B2NP (R3m) by PET-OMat-S (machine-learned potential) => heat of formation -0.31 eV atom⁻¹
NbTe4W (Cm), 2D form, 2 monolayers by rev-vdW-DF2 => DOS within ~0.2 eV of EF 0.531 states/eV per atom
CNTaZr (R3m), (11-20) slab, 6.4-Å-thick slab by GGA-PBE => specific surface energy 2.81 J m-2
2H-MoS2, point defect V_S×, 24-atom supercell by DFT-LDA => calculated ε(lowest unoccupied) − ε(highest occupied) 0.167 eV
HfS4V (C2/m) by PBE+D3(BJ) => V/N 19.0 Å³/atom
P2SiZn (R3m), (11-20) slab, 3.8-Å-thick slab by PET-OMat-S (machine-learned potential) => specific surface energy 0.47 J m-2
Al3AsGa2P4 (Cm), point defect Pb_Al (site 2 of 3), substitution level 1/9 by DFT-LDA (remark: doubtful) => cell spin magnetic moment 0.205 Bohr magnetons, highest spin magnetic moment among all atomic sites 0.024 Bohr magnetons
body-centered cubic V, (3 1 1) slab, 5.9-Å-thick slab by GGA-PBE => work function φ 3.90 eV [experiment: V (Im-3m): work function 4.4 eV]
MgO3Zn2 (P3m1), (11-20) slab, 8.0-Å-thick slab by DFT-LDA => specific surface energy 1.36 J m-2
Ga2S3 (R-3), (11-20) surface, 9.3 Å film by PET-OMat-S (machine-learned potential) (remark: doubtful: the cells may differ in a second way, such as a distortion that only some of them made, so their differences needn't come from the stated change) => specific surface energy -0.08 J m-2
Co4ScTi (F-43m) by GGA-PBE => DOS within ~0.4 eV of EF 1.307 states/eV per atom, spin polarization around the Fermi energy -34.56 %, highest spin magnetic moment among all atomic sites 0.898 Bohr magnetons
CsScMoWO8 (P3m1) by r²SCAN => polycrystalline shear wave velocity 2.187 km s⁻¹, Debye temperature ΘD from the average sound velocity 265.9 K
SnSi3Ge4 (P3m1), neutral Si vacancy (next to 4 Si), 32-atom cell by GGA-PBEsol => DOS within ~0.4 eV of EF 0.176 states/eV per atom
InMg, slab model of the (110) surface, ~9 Å slab cut parallel to {100} of the cubic parent structure, with Al occupying the outermost In sites by GGA-PBEsol => DOS within ~0.2 eV of EF 0.517 states/eV per atom
C7Ta4Zr3 (C2/m), point defect P_C (next to 6 Ta), P doping level: 14.3% by LAK => DOS within ~0.4 eV of EF 0.288 states/eV per atom
CGa2S (Cm), point defect Ga_i×, (10-10) biaxial strain ε = +3.6% (indexed on the ordered crystal's axes), 32 atoms per cell by GGA-PBEsol => maximum host-atom displacement 0.209 Å